First-principles data

tetragonal Ba2As (I4/mmm)
functional: r²SCAN+rVV10
volumetric mass density: 4.84 g/cm3
energy relative to the most stable decomposition products: 31 meV per atom
atomization energy per atom: 3.62 eV/atom
electronic DOS g(EF): 0.23 per eV per atom

VP (P63/mmc)
functional: r²SCAN+rVV10
V/N: 14.3 Å3/atom

cubic La2MgIn (Fm-3m)
functional: r²SCAN
V/N: 31.1 Å3/atom

triclinic Al2TaO5 (P-1)
functional: r²SCAN
volumetric mass density: 5.78 g/cm3
energy relative to the most stable decomposition products: 108 meV per atom
atomization energy per atom: 6.73 eV/atom

(110) cubic Sc3AlO surface (Pm-3m)
functional: r²SCAN
surface energy γ: 1.65 J m-2

rhombohedral HgMnS2 (R3m), transition: Néel
functional: HSE06 fit to orders
paramagnetic Curie temperature θp by energy-mapping analysis with HSE06: -345 K

As2Te3 (R3c), orbitals: As Te
functional: r²SCAN+D4
calculated band gap Eg of an isolated single layer: 1.98 eV

triclinic Ba2MnAlN3 (P-1)
functional: r²SCAN
maximum local moment m_max: 3.34 μB
magnetization: 0.00 T
energy by which FM order is favored over the best competing order: -312 meV per magnetic atom

monoclinic Zn3Sb2P4 (Pc)
functional: r²SCAN+rVV10
enthalpy of formation: -0.17 eV/atom

orthorhombic NdFeO3 (Pnma)
functional: HSE
remark: 4f levels left out
calculated Eg: 3.63 eV
experiment: optical gap = 2.06 eV (orthorhombic)

(111) tetragonal Ni9Ge surface (P4/m)
functional: GGA-PBEsol
surface energy γ: 2.45 J m-2

(0001) rhombohedral Sc3VO6 surface (R-3)
functional: r²SCAN
remark: may be polar
surface energy γ: 1.50 J m-2

monoclinic Li2Cr2B4O9(OH)3 (Pc)
functional: r²SCAN+U
G-modulus: 99 GPa
Young modulus: 237 GPa

monoclinic K9Co7O16 (C2)
functional: r²SCAN+U
bulk modulus B: 44 GPa

tetragonal ScTi2Mn (I4/mmm)
functional: r²SCAN
volumetric mass density: 4.37 g/cm3
energy relative to the most stable decomposition products: 18 meV per atom
atomization energy per atom: 4.20 eV/atom
electronic DOS g(EF): 0.52 per eV per atom

tetragonal FeScRuO5 (I4/mmm)
functional: r²SCAN+U
volumetric mass density: 4.63 g/cm3
energy relative to the most stable decomposition products: 282 meV per atom

Ba2MgIrO6 (Fm-3m)
functional: HSE
maximum local moment m_max: 1.20 μB
magnetization: 0.00 T
energy by which FM order is favored over the best competing order: -39 meV per magnetic atom

orthorhombic La3Zr5Ta2 (Pmc21)
functional: r²SCAN
volumetric mass density: 7.58 g/cm3
energy relative to the most stable decomposition products: 69 meV per atom
atomization energy per atom: 5.55 eV/atom
electronic DOS g(EF): 1.18 per eV per atom

cubic SiP2O7 (Pa-3)
functional: HSE
calculated smallest valence-to-conduction band separation at the same k-point: 7.94 eV

trigonal Na8ZnMn2O3F8 (P3m1)
functional: HSE
V/N: 12.6 Å3/atom

(11-20) rhombohedral SbO2 surface (R3m)
functional: r²SCAN
surface energy γ: 0.59 J m-2

triclinic GeTa2Te6 (P1)
functional: PET-MAD, harmonic, on a structure that the potential relaxed and DFT didn't
lowest zone-center optical phonon frequency (MLIP, imaginary shown as negative): 6 cm-1
maximum phonon frequency at Γ from a machine-learned interatomic potential (no NAC): 204 cm-1
lowest phonon frequency at cell-doubling wavevectors from a machine-learning potential (negative if imaginary): 3 cm-1
largest imaginary phonon frequency from a machine-learning potential (given as negative, 0 if none): 0 cm-1
maximum phonon frequency (machine-learning potential): 207 cm-1
average phonon frequency from a machine-learning interatomic potential: 115 cm-1

Ca2MnV3O6 (C2/m)
functional: HSE
calculated smallest valence-to-conduction band separation at the same k-point: 2.85 eV

orthorhombic CrGa4Ge (Pnnm)
functional: r²SCAN
magnetic moment: 0.00 μB/atom